Computed values

Q: What does rev-vdW-DF2 give for an ordered monolayer of the amine C8H19N (R-NH2 → RNH2*, R = octyl) on W(110) (clean surface) (remark: not checked against measurements; a small difference, which magnifies errors)?
A: The differential reaction energy per molecule from 3.54 to 4.04 molecules/nm² (negative = favorable) is -1.1 eV and the differential reaction energy per molecule from 4.04 to 4.72 molecules/nm² (negative = favorable) is -1.5 eV.

Task: estimate the r2SCAN+rVV10 result for Cr single atom on suspended monolayer h-BN containing a four-atom vacancy cluster (N + 3 nearest neighbours) (remark: this method missed its lab check).
Answer: binding strength at the deepest site, measured from the isolated atom (positive if bound) 8.09 eV, adsorption energy at the most stable site relative to bulk Cr, negative if more stable than the bulk -4.34 eV and energy relative to an adatom on the pristine sheet at its deepest site -7.83 eV

Task: estimate the r2SCAN with HSE06 band edges result for an interstitial gold atom in zincblende Ge0.5Si0.5 (remark: a lower state may be missing).
Answer: highest stable charge q 1 e and q_min (lowest stable charge state) 0.00 e

Q: What does r2SCAN+rVV10 give for a proton bound to O at the 180° domain wall on (100) in tetragonal PbTiO3 (a and b locked to those of SrTiO3, defect with q = +1 at (0.5, 0.5, 0) (non-polar parent cell, fractional), A_wall = 65 Å² per defect) (remark: not checked against measurements; uncorrected for its images' field, which can attract the wall)?
A: The domain-wall binding energy of the defect (positive = bound) is 0.170 eV and the energy difference between the two domains (absolute value) is 0.001 eV.

Task: estimate the r2SCAN+rVV10 result for the tetragonal P42/nmc phase of ZrO2 with Y (12.5% of cation sites) and Ge (6.25% of cation sites), charge-balanced by vacancies on 3.12% of the O sublattice (no applied stress, one SQS realization with cell contents Zr26Y4Ge2O62) (remark: not checked against measurements).
Answer: pseudocubic lattice parameter, shortest axis 5.105 angstrom, pseudocubic lattice parameter bpc, with apc ≤ bpc ≤ cpc 5.131 angstrom and largest of the three pseudocubic cell lengths 5.154 angstrom

Task: estimate the LAK ΔSCF on r2SCAN geometries result for a metal with a share of the trapped electrons at interstitial H (charge -1; with two electrons trapped on metals) in amorphous In-Ga-Zn oxide (In:Ga:Zn = 10:1:1) (remark: not checked against measurements; a learned potential made the glass; most sites may ionize in a larger cell; some sites aren't minima in HSE06; most sites include a lasting rearrangement of the glass; most sites are probably less stable than at charge +1).
Answer: intersite spread in the chemical shift of the In 3d photoelectron binding energy (1σ, restricted to the 23 sites where that atom is In) 0.24 eV

Task: estimate the r2SCAN+rVV10 result for one Sr atom on free-standing pristine monolayer 1H-MoS2 (remark: this method missed its lab check).
Answer: binding strength at the deepest site, measured from the isolated atom (positive if bound) 1.73 eV, energy at the top of the pass-through barrier, relative to the atom far from the sheet 6.13 eV, adsorption energy at the most stable site relative to bulk Sr, negative if more stable than the bulk 0.25 eV and saddle-point energy for Sr permeation through the sheet, relative to bulk Sr 8.10 eV

Task: estimate the HSE result for an O vacancy next to 2 substitutional N on 2 neighboring O sites, near the interface of amorphous HfO2 on amorphous In2O3 (in the amorphous In2O3, 1.3 Å away from interface 1) (remark: one site in one model).
Answer: total spin moment in charge state +2 0.00 μB

Q: What does r²SCAN give for an interstitial oxygen atom in beta-Si3N4 (total magnetization (μB): 1 for q = +1, 0 for q = 0, metastable minimum for q = 0) (remark: such values missed their lab check)?
A: The accepting-mode phonon energy ħΩ for charge state +1, along the +1/0 configuration coordinate is 58 meV, the relaxation energy in charge state 0, from the equilibrium geometry of charge state +1 is 0.94 eV, the Huang-Rhys parameter for charge state 0, from the relaxed geometry of charge state +1 is 13, the accepting-mode phonon energy ħΩ for charge state 0, along the +1/0 configuration coordinate is 66 meV and the PL FWHM (0 K, electron capture, initial charge +1) is 0.67 eV.

Task: estimate the scalar-relativistic r2SCAN result for a pair of neutral K and Nb atoms in vacuum (lowest electronic state identified).
Answer: energy of the HOMO with the atoms 2 Å apart -2.42 eV, energy of the HOMO with the atoms 2.2 Å apart -2.54 eV, energy of the HOMO with the atoms 2.4 Å apart -2.56 eV and energy of the HOMO with the atoms 2.6 Å apart -2.31 eV

Task: estimate the RPA@PBEsol//r2SCAN+rVV10 result for AlMe3 adsorbed on amorphous SiO2 with 2.1 OSiMe3 and 2.1 OH per nm² (adsorbed as the whole molecule, 0.69 per square nanometre) (remark: not checked against measurements; distant slab atoms move, so it may depend on the cell's size; one small patch, and a learned potential made the glass; counts from the monomer, though the vapour can be largely dimers; the surface is metastable, as it has a lower form).
Answer: binding energy to the surface (negative if bound) -0.89 eV

Task: estimate the harmonic transition-state theory on r2SCAN+rVV10//rev-vdW-DF2 result for the surface reaction RuCl2(CO)3* + Zn* ⟶ RuCl(CO)3* + ZnCl* on the Ru(0001) slab (remark: the same calculation in rev-vdW-DF2 missed its lab check on barriers; only an estimate, as no saddle converged).
Answer: log10 of the forward rate constant in s⁻¹ at 200 °C, per site at unit coverages 8.4, log10 of the forward rate constant in s⁻¹ at 300 °C, per site at unit coverages 9.1, log10 of the forward rate constant in s⁻¹ at 400 °C, per site at unit coverages 9.7 and log₁₀(k_−1/s⁻¹), reverse step, per site with θ = 1 for each reacting adsorbate, T = 300 °C 5.9

Q: What does rev-vdW-DF2//r2SCAN+rVV10 give for the reaction O-H* + Hf(NEtMe)4 → O-Hf(NEtMe)3* + HNEtMe (Hf(NEtMe)4 = tetrakis(ethylmethylamido)hafnium) at a full inhibitor layer of acetylacetone (enol) (bound by Hacac + OH* → C5H7O2* + H2O; 3.3 per nm²) on amorphous HfO2 with 6.7 OH per nm² (1.19 nm² cell) (remark: not checked against measurements; a surface atom is drawn up, over an unknown barrier; an unconfirmed saddle; crowded by its periodic images; one patch of a glass that a learned potential made)?
A: The activation energy from the adsorbed state is 2.08 eV.

Q: What does HSE06 on r2SCAN geometries give for an O atom (bonded to 1 Ga and 2 Zn; 2.51 Å from the defect) at interstitial H (charge +1; as a hydroxyl; nearest metals Zn at 2.3 Å, Zn at 2.4 Å, Zn at 2.5 Å, Zn at 2.8 Å and Zn at 3.2 Å) in amorphous gallium zinc oxide with an atomic Ga:Zn ratio of 1:1 (remark: such values missed their lab check; a learned potential made the glass; the sign means little, as η is near 1)?
A: The ¹⁷O C_Q is -4.49 MHz.

Q: What does optB86b-vdW give for a stack of α-In2Se3 (fourfold side down), α-In2Se3 (fourfold side down) and α-In2Se3 (fourfold side up) (bottom to top) in AbBcA BcCaB CbAaC stacking (stacking sequence read from the bottom up, capital letters denote anions) (remark: not checked against measurements)?
A: The lattice constant (fixed at the monolayer value) is 4.047 angstrom.

Q: What does DLPNO-CCSD(T)/CBS//B3LYP-D4 plus ωB97M-V/SMD solvation give for the silicon nitride wet-etch step in which aqueous H3O⁺ breaks the Si-N bond of the model cluster SiF3-NH2 by acid hydrolysis (1 M etchant, 3 more waters treated explicitly, associative channel) (remark: this method missed its lab check; probably too high, as the hydronium must stay beside the bond; ωB97M-V's Si-N barriers are far below those from measured etch rates)?
A: The Gibbs energy of activation at 25 °C taken as the largest increase from the reactants or any preceding minimum on or off the reaction path is 61.8 kJ/mol and the log10(k_Eyring/s⁻¹) per bond at 25 °C with 1 mol/L etchant is 2.0.